Simulation summary

According to transition-state theory on HSE06-D3(BJ)//r2SCAN+rVV10, the reaction AlCl3(g) + H* → AlCl2* + HCl(g) (exchange with a surface group; the molecule's Cl atom bonds to the surface group's H atom, and the rest of the molecule stays on the surface) at a surface N adatom on InN(0001)-2×2, N adatom structure, H-covered (lateral cell area of 1.30 nm²) (remark: not checked against measurements; a lower path may exist; the products lie above the transition state; the saddle may be that of another motion) has a log10 of the rate coefficient in s⁻¹ for crossing the barrier out of the adsorbed state at 400 °C of -10.6, a log10 of the rate coefficient in s⁻¹ for crossing the barrier out of the adsorbed state at 550 °C of -6.1 and a log10 of the rate coefficient in s⁻¹ for crossing the barrier out of the adsorbed state at 700 °C of -3.0.
According to PW6B95-D3(BJ)//ωB97X-D3(BJ), the abstraction TaI5(g) + GeH3(g) → TaI4(g) + GeH3I(g) (remark: the same calculation in ωB97M-V missed its lab check on transition metals' reaction enthalpies; strong spin-orbit coupling is left out) has an enthalpy change from reactants to products at 298 K of -97.7 kJ/mol.
At the r2SCAN level, an O atom (bonded to 1 In, 1 Ga and 1 Zn; 3.28 Å from the defect) at an O vacancy holding one H (charge -1; as H on metal; the missing O was bonded to 2 In, 1 Ga and 1 Zn; nearest metals Ga at 1.8 Å, In at 2.1 Å, In at 2.2 Å, Zn at 2.2 Å and In at 3.5 Å) in amorphous phase of In-Ga-Zn-O with 5:1:3 cation stoichiometry (remark: not checked against measurements; a learned potential made the glass; it may ionize in a larger cell; metals trap two of the electrons, and in HSE06 such forms are almost never as stable as charge +1; without the cell's charged background, about 0.2 eV higher per unit of positive charge; with the core hole its sign may differ) shows an initial-state oxygen 1s core-electron binding energy minus its mean value in the film without defects of -0.19 eV and an O 1s binding energy shift without final-state effects, relative to the same atom in the absence of the defect of -0.20 eV.
At the harmonic transition-state theory on rev-vdW-DF2 level, the reaction N2H4* → 2 NH2* on Ru(0001) precovered with 2.9 PF3 per nm² (1.02 nm² cell) (remark: this method missed its lab check on clean surfaces' barriers; any barrier to entering the layer is left out) shows a log10 of the reactive sticking coefficient at 300 °C, neglecting site blocking by the layer of 0.0.
According to LAK on r2SCAN geometries, an O atom (bonded to 1 In and 3 Zn; 3.45 Å from the defect) at an O vacancy holding one H (charge +1; as H on metal; the missing O was bonded to 3 In and 1 Zn; nearest metals In at 2.2 Å, In at 2.3 Å, Zn at 2.7 Å, In at 2.7 Å and Zn at 3.6 Å) in amorphous phase of In-Ga-Zn-O with 10:1:1 cation stoichiometry (remark: such values missed their lab check; a learned potential made the glass) has a ¹⁷O quadrupole coupling constant (C_Q) of -2.45 MHz.
At the r2SCAN on HSE06 geometries level, the C_N–Li_Al complex in wurtzite AlN (P63mc) (charge -2, spin 1/2, about C3v symmetry, nucleus: Al with 1 C at 1.89 Å and 3 N at 1.89 to 1.94 Å, 1.89 Å from the atom with the most spin, mean of 3 alike) shows a ²⁷Al quadrupolar coupling constant of -10.1 MHz and a Voronoi spin population of the atom of 0.009 electrons.
According to rev-vdW-DF2, the Si3H8* → SiH3SiHSiH3* + H* step on IrSi(011) with Si termination, axes b < a < c, and 8.9 Cl per nm² preadsorbed (lateral cell area: 1.57 nm²) (remark: this method missed its lab check on clean surfaces' barriers; any barrier to entering the layer is left out) has an energy of the activated complex relative to the reactant in the gas phase of 0.24 eV.
At the RPBE on r2SCAN+rVV10 geometries level, the short-circuited Cu(111)/Pca2_1-Hf0.5Zr0.5O2(001)/Cu(111) heterostructure (single-domain ordered-alloy film of 8 cation layers, abrupt interfaces, fcc-Cu coherently strained to the film, cubic fluorite as the polarization reference) (remark: the same calculation in r2SCAN+rVV10 missed its lab check; includes any change in the interface's bonding) shows a change in electron barrier height on polarisation reversal (pointing away from the electrode minus towards it) of -0.83 eV.
At the PBE0-D3(BJ)/SMD//B3LYP-D4 level, the aqueous cleavage of the Ti-N bond of Ti(OOH)(OH)2-NHTi(OH)3 (a cluster model of titanium nitride in peroxide) by HF2⁻ (3 further explicit waters, etchant at 1 mol/L, an alternative to the lowest path found, a path on which the metal first binds the new group) (remark: this method missed its lab check; the metal has fewer neighbors than in many solids, so may react far more easily than its film; the metal may hold too few waters; ωB97M-V's barriers on metals are below measured ones; forms with a further bridge, which can be much lower, were left out) shows an activation free energy at 25 °C (largest rise from the reactants or any earlier minimum) of 31.0 kJ/mol.
At the transition-state theory on ωB97M-V//r2SCAN+rVV10 level, the ligand transfer Cl* + Hacnac → acnac* + HCl (acnac = 4-iminopent-2-en-2-olate), which hands acnac to a top Mg atom (originally bonded to 5 Cl) on (10-14) facet of MgCl2 (A = 1.56 nm² per surface cell) (remark: r2SCAN+rVV10 missed its lab check on barriers; the products lie above the transition state) shows a log10 of the unimolecular rate constant in s⁻¹ at 150 °C, adsorbed state to transition state of -6.4, a log10 of the unimolecular rate constant in s⁻¹ at 250 °C, adsorbed state to transition state of -2.6 and a log10 of the unimolecular rate constant in s⁻¹ at 350 °C, adsorbed state to transition state of 0.0.
At the HSE06 ΔSCF on r2SCAN geometries level, F on O's site next to Mg on Al's site in rhombohedral LaAlO3 (R-3c) (charge 0, atom: Mg with 5 O at 1.95 to 1.99 Å and 1 F at 2.02 Å, part of the defect) (remark: such values missed their lab check, which had only other elements; the frozen core may make Mg's shifts 10 to 20% too large) shows a Mg 2p core-level shift with respect to Mg_Al in the -1 charge state of 0.49 eV.
According to r2SCAN with a full core hole, an O atom (of a hydroxyl; neighbours Zn at 2.13 Å (which has 5 O), In at 2.17 Å (6 O), In at 2.27 Å (6 O); H at 0.978 Å; 0.98 Å from the defect) at interstitial H (charge +1; as a hydroxyl; nearest metals Zn at 2.4 Å, In at 2.5 Å, Zn at 2.5 Å, In at 2.9 Å and Zn at 3.1 Å) in a-InZnO (In:Zn = 2:1) (1 eV smearing, energy calibration from the experimental ZnO peak position) (remark: not checked against measurements; a learned potential made the glass) has a maximum cross-section σ_max of the 1st of 3 O K-edge absorption peaks of 1.18 Mb, an absolute height of the 2nd of 3 peaks in the oxygen K-edge absorption spectrum of 0.99 Mb and a σ_peak (O K-edge XAS, peak 3 of 3) of 0.49 Mb.
According to CCSD(T)//ωB97X-D3(BJ), the gas-phase dissociative ionization e⁻ + NbEtF4 → NbF4 + C2H5⁺ + 2 e⁻ (remark: not checked against measurements) has a thermochemical onset at 0 K of 10.37 eV.
At the r2SCAN+rVV10 level, the band of the Si-H stretch of SiH bonded to three Si (2 modes per cell) beside the reacting site before the step B2H6(g) → BH3* + BH3(g) (at two neighbouring top atoms (bare Si and bare Si)) on otherwise H-covered Si(111) (1.2 nm² cell) shows an intensity-weighted centroid of the harmonic frequencies of 2148 cm^-1, a fundamental frequency in the Morse oscillator model of 2069 cm^-1 and a harmonic frequency with H replaced by D of 1545 cm^-1.
At the HSE06 level, oxygen vacancy with incorporated sulfur near the interface between amorphous HfO2 and the amorphous In3GaZn2O8 beneath it (a-HfO2 side of interface 1, d = 0.1 Å) (remark: one site in one model; a metastable level; the glass itself may hold the carrier; the defect moves or rebonds away from this site; includes a wider rearrangement of the stack; this method missed its lab check) shows a +6/+5 trap level above the valence band edge of amorphous In3GaZn2O8 of 2.12 eV.
At the HSE06 on r2SCAN geometries level, an In atom (bonded to 6 O at 2.13 to 2.41 Å) in amorphous In-Zn oxide (In:Zn = 5:1) (defect-free, quenched sample 5) (remark: such values missed their lab check, which had only other elements; a learned potential made the glass) shows a C_Q (e²qQ/h) of ¹¹⁵In of -184 MHz.
At the DD-RSH-CAM level, Rh_Si in HfSiO4 (I41/amd) shows a shortest Rh–O bond length, q = -1 of 1.87 Å, a displacement of Rh from the lattice site in charge state -1 of 0.29 Å, a shortest Rh–O bond length, q = -2 of 1.91 Å, a displacement of Rh from the lattice site in charge state -2 of 0.57 Å, a shortest Rh–O bond length, q = -3 of 1.98 Å and a displacement of Rh from the lattice site in charge state -3 of 0.74 Å.
According to r2SCAN ΔSCF on r2SCAN+rVV10 geometries, a C atom (in C2H6In; bonded to 3 H and In; one of 2 alike) of the adsorbed product of the step O-H* + InMe3 → O-InMe2* + CH4 on Si0.5Ge0.5(100) with OH and H coadsorbed at the Si and Ge sites, respectively, of every dimer, on alternate sides of the row (adsorbed at an areal density of 0.82/nm²) (remark: not checked against measurements; one random arrangement of the alloy; the product may have lower forms) has a C 1s binding energy shift with respect to C bound to 3 H and one In in gaseous trimethylindium of -0.82 eV, an initial state contribution to the C 1s XPS shift relative to C bonded to 3 H and In in InMe3 vapour of 0.56 eV and a final-state contribution to the C 1s core-level shift vs. C bonded to 3 H and In in gas-phase InMe3 of -1.38 eV.
According to r2SCAN ΔSCF on HSE06 geometries, an Al atom (bonded to 5 O at 1.77 to 2.04 Å; 2.6 Å from the defect's centre; 2.0 Å into the amorphous Al2O3 from the interface) at an O vacancy with added 2 H (charge 0; 0.2 Å into the Si from the interface) in a stack of Si(001) with an overlayer of Al2O3 (remark: atoms' shifts narrowly missed their lab check; one small model of the interface; includes a wider rearrangement of the stack; the frozen core made Al's shifts 12% off in test molecules) has a ΔE_B(Al 2p) relative to the same atom in the defect-free system of 0.08 eV.
At the r2SCAN+rVV10 level, Ru(C5H5)2 adsorbed on the clean Ir(111) surface (intact molecule, surface coverage 0.98 nm^-2) (remark: partly dissociated, with a bond stretched by over 18%; at best metastable, as a reacted form is lower in r2SCAN+rVV10) shows a net atoms-in-molecules (Bader) charge on the adsorbate of 0.16 e.
According to PBEsol + non-self-consistent spin-orbit coupling on rescaled r2SCAN geometries, a free-standing 0.65 nm thick (11-20) film of MoP (P-6m2) (4 atomic layers, with 5.6 Cl atoms/nm² adsorbed in an ordered layer on the top face) (remark: functionals differ widely on its moments) has a DOS at E_F per conductor atom of 0.861 states/(eV atom).
At the r2SCAN+rVV10 on rescaled r2SCAN geometries level, bromine hopping between interstitial positions in CoAl (Pm-3m) (remark: not checked against measurements; run without spin, though r2SCAN would give the crystal moments; the small cell strains the interstitial, raising its energy; the small cell strains the saddle, raising its energy) shows a classical energy barrier to three-dimensional migration (no ZPE) of 0.50 eV and an activation energy for three-dimensional migration including r2SCAN zero-point energy of 0.49 eV.
According to HSE06 on r2SCAN geometries, an O atom (bonded to 2 Ga and 1 Zn; 2.73 Å from the defect) at interstitial H (charge +1; as a hydroxyl; nearest metals Zn at 2.3 Å, Ga at 2.4 Å, Zn at 2.8 Å, Ga at 3.0 Å and Ga at 3.1 Å) in a-GaZnO (Ga:Zn = 2:1) (remark: such values missed their lab check; a learned potential made the glass) has a ¹⁷O quadrupole coupling constant (C_Q) of 6.18 MHz.
At the PBE0-D3(BJ)//ωB97X-D3(BJ) level, the reactant complex (RC) of the protolysis Ta(CH3O)2(OH)3(g) + H2O(g) → Ta(CH3O)(OH)4(g) + CH3OH(g) (multiplicity: singlet) (remark: not checked against measurements) shows a ΔH(298 K) relative to separated reactants of -36.7 kJ/mol.
At the HSE06 on r2SCAN+rVV10 geometries level, Pca2₁ Hf0.75Zr0.25O2 with 3.12% Si on the cation sites (unstressed, disorder represented by a single Hf23Zr8SiO64 quasirandom cell) (remark: not checked against measurements) shows a computed energy band gap (counting any defect levels) of 5.8 eV.
At the r2SCAN level, an O atom (bonded to 3 In and 1 Zn; to 2 In and 2 Zn without the defect; 2.68 Å from the defect) at an O vacancy with one H 2.2 Å away (charge -1; as H on metal; the missing O was bonded to 2 In and 1 Zn; the metals nearest to the vacant site are In at 1.6 Å, In at 1.8 Å, Zn at 2.3 Å, In at 3.2 Å and In at 3.3 Å) in a-InZnO (In:Zn = 1:1) (remark: not checked against measurements; a learned potential made the glass; the structure isn't a minimum in HSE06; it may ionize in a larger cell; metals trap two of the electrons, and in HSE06 such forms are almost never as stable as charge +1; without the cell's charged background, about 0.2 eV higher per unit of positive charge; with the core hole its sign may differ) shows an initial-state oxygen 1s core-electron binding energy minus its mean value in the film without defects of 0.16 eV and an O 1s binding energy shift without final-state effects, relative to the same atom in the absence of the defect of 0.01 eV.
According to HSE06 ΔSCF on r2SCAN+rVV10 geometries, a surface Hf atom (bonded to H and 6 O; 2.1 Å below the adsorbate-free surface's top heavy atom) beside intact adsorbed AlHMe2 on hydroxylated monoclinic HfO2(-111) surface (2.3 terminal OH/nm², 2.3 bridging OH/nm²) (adsorbed at an areal density of 0.76/nm²) (remark: its lab check passed, but had no case like this; its calibration, in a metal, may not carry over; a bond of the surface opens; less sure for a transition metal in a compound) has a BE(Hf 4f7/2) relative to E_vac of the surface prior to adsorption (single-line experimental calibration) of 21.31 eV.
According to optB88-vdW//rev-vdW-DF2, SiH2I2* dissociation to SiH2I* + I* on the (111) face of Si-terminated C54 TiSi2 carrying 5.9 I per nm² (lateral cell area: 1.36 nm²) (remark: not checked against measurements; the surface itself rearranges; the layer has a lower arrangement that the search missed) has a ΔE of reaction with adsorbates at infinite separation of 0.15 eV.
According to HISS, N_O near the a-HfO2/a-InGa3Zn2O8 interface (3-coordinated site (all Hf) in amorphous HfO2, 1.1 Å away from interface 1) (remark: one site in one model; shallow levels aren't counted; includes a wider rearrangement of the stack; a more oxidized form may be more stable) has a stable charge state q at E_F = E_V (amorphous InGa3Zn2O8) of 5 e and a defect charge state with the Fermi level at the conduction band edge of amorphous InGa3Zn2O8 of -1 e.
At the LAK on r2SCAN geometries level, a Zn atom (bonded to 4 O; to 5 O without the defect; 2.57 Å from the defect) at an O vacancy (charge +2; the missing O was bonded to 1 In and 3 Zn; nearest metals Zn at 1.9 Å, Zn at 2.1 Å, In at 2.5 Å, Zn at 2.6 Å and Zn at 3.1 Å) in amorphous phase of In-Ga-Zn-O with 2:1:3 cation stoichiometry (remark: such values missed their lab check; a learned potential made the glass) shows a zinc-67 quadrupolar coupling C_Q of 18.9 MHz.
According to HSE06 on r2SCAN geometries, an O atom (bonded to 1 In and 2 Ga; 3.05 Å from the defect) at interstitial H (charge -1; as H on metal; nearest metals In at 1.8 Å, In at 3.0 Å, Ga at 3.1 Å, Ga at 3.2 Å and Ga at 3.2 Å) in amorphous phase of In-Ga-Zn-O with 1:4:1 cation stoichiometry (remark: such values missed their lab check; a learned potential made the glass; usually not the lowest form at this charge; includes a lasting rearrangement of the glass) has a ¹⁷O quadrupole coupling constant (C_Q) of 4.10 MHz.
According to harmonic transition-state theory on r2SCAN+rVV10//rev-vdW-DF2, the reaction hfac* → CF2C(O)CHC(CF3)O* + F* on Al/Cu-terminated θ-CuAl2(101) (hfac: hexafluoroacetylacetonate) (remark: the same calculation in rev-vdW-DF2 missed its lab check on barriers; the surface itself rearranges) has a log10 of the forward rate coefficient in s⁻¹ at 200 °C of 10.3, a log10 of the forward rate coefficient in s⁻¹ at 300 °C of 10.8, a log10 of the forward rate coefficient in s⁻¹ at 400 °C of 11.2 and a log10 of the reverse rate constant in s⁻¹ at 300 °C, per site at unit coverages of -1.4.